Calculations on Tm-124 (Ba2TmCu4O8) with r2SCAN yield an elastic tensor component C44 of 18.0 GPa, an elastic tensor component C55 of 86.3 GPa and an elastic tensor component C66 of 58.0 GPa.
With r2SCAN, we obtain for CuTaO3F (space group P-1, no. 2) an elastic tensor component C11 of 227 GPa, an elastic tensor component C12 of 54.6 GPa, an elastic tensor component C13 of 81.7 GPa, an elastic tensor component C22 of 172 GPa, an elastic tensor component C23 of 75.6 GPa and an elastic tensor component C33 of 306 GPa.
With r2SCAN, we obtain for CdP4 (cadmium tetraphosphide) (space group P21/c, no. 14) an elastic tensor component C11 of 96.1 GPa, an elastic tensor component C12 of 46.6 GPa, an elastic tensor component C13 of 40.8 GPa, an elastic tensor component C22 of 104 GPa, an elastic tensor component C23 of 39.6 GPa and an elastic tensor component C33 of 126 GPa.
Calculations on Rb2SrCr2O8 (space group R-3m, no. 166) with r2SCAN yield an elastic tensor component C11 of 60.9 GPa, an elastic tensor component C12 of 36.2 GPa, an elastic tensor component C13 of 27.5 GPa, an elastic tensor component C33 of 80.6 GPa, an elastic tensor component C44 of 20.6 GPa and an elastic tensor component C14 of 0.2 GPa.
Calculations on Sr5Au2Bi5 (space group C2/m, no. 12) with r²SCAN+rVV10 yield an elastic tensor component C44 of 18.7 GPa, an elastic tensor component C55 of 19.3 GPa, an elastic tensor component C66 of 22.0 GPa, an elastic tensor component C15 of 13.8 GPa, an elastic tensor component C25 of -6.3 GPa and an elastic tensor component C35 of 8.1 GPa.
With r²SCAN+rVV10, we obtain for SnGe2TeSe2 (space group Cmc21, no. 36) an elastic tensor component C44 of 8.5 GPa, an elastic tensor component C55 of 4.1 GPa and an elastic tensor component C66 of -0.1 GPa.
With r2SCAN, we obtain for Nb6FeAs2 (space group P-62m, no. 189) an elastic tensor component C11 of 315 GPa, an elastic tensor component C12 of 150 GPa, an elastic tensor component C13 of 126 GPa, an elastic tensor component C33 of 276 GPa and an elastic tensor component C44 of 85.1 GPa.
With r²SCAN+U, we obtain for Ni2FeTaO6 (space group R3, no. 146) an elastic tensor component C15 of -0.1 GPa.
With r2SCAN, we obtain for Y2Pt2Zn (space group Immm) an elastic tensor component C11 of 186 GPa, an elastic tensor component C12 of 95.2 GPa, an elastic tensor component C13 of 89.5 GPa, an elastic tensor component C22 of 208 GPa, an elastic tensor component C23 of 65.1 GPa and an elastic tensor component C33 of 179 GPa.
Calculations on La3Co2Sn4 (space group C2/m, no. 12) with r2SCAN yield an elastic tensor component C11 of 93.8 GPa, an elastic tensor component C12 of 60.5 GPa, an elastic tensor component C13 of 32.1 GPa, an elastic tensor component C22 of 135 GPa, an elastic tensor component C23 of 27.6 GPa and an elastic tensor component C33 of 137 GPa.
Calculations on HfRh6Ge3P (space group P-6m2) with r2SCAN yield an elastic tensor component C11 of 323 GPa, an elastic tensor component C12 of 156 GPa, an elastic tensor component C13 of 179 GPa, an elastic tensor component C33 of 294 GPa and an elastic tensor component C44 of 87.9 GPa.
Calculations on Zr2TiN2 (space group C2/m, no. 12) with r2SCAN yield an elastic tensor component C44 of 106 GPa, an elastic tensor component C55 of 132 GPa, an elastic tensor component C66 of 110 GPa, an elastic tensor component C15 of 5.6 GPa, an elastic tensor component C25 of 12.5 GPa and an elastic tensor component C35 of -12.1 GPa.
With r²SCAN+rVV10, we obtain for La2GaSb (space group Cmcm, no. 63) an elastic tensor component C11 of 105 GPa, an elastic tensor component C12 of 32.5 GPa, an elastic tensor component C13 of 48.8 GPa, an elastic tensor component C22 of 65.8 GPa, an elastic tensor component C23 of 25.9 GPa and an elastic tensor component C33 of 96.7 GPa.
Calculations on Ga2Te5 (digallium pentatelluride) (space group I4/m, no. 87) with r²SCAN+rVV10 yield an elastic tensor component C11 of 50.1 GPa, an elastic tensor component C12 of 1.5 GPa, an elastic tensor component C13 of 11.0 GPa, an elastic tensor component C33 of 71.2 GPa, an elastic tensor component C44 of 19.1 GPa and an elastic tensor component C66 of 19.9 GPa.
With r2SCAN, we obtain for Mn3Pt5 (space group Cmmm, no. 65) an elastic tensor component C44 of 121 GPa, an elastic tensor component C55 of 111 GPa and an elastic tensor component C66 of 118 GPa.
Calculations on Sc3Pd4Zn2 (space group C2/m, no. 12) with r2SCAN yield an elastic tensor component C46 of 3.8 GPa.